Task: estimate the r²SCAN+rVV10 result for the As_Se defect (site 5 of 6) in TaWSSe3 [#6] (16.7% As doping).
Answer: N(E) within ~0.4 eV of EF 0.348 states/eV per atom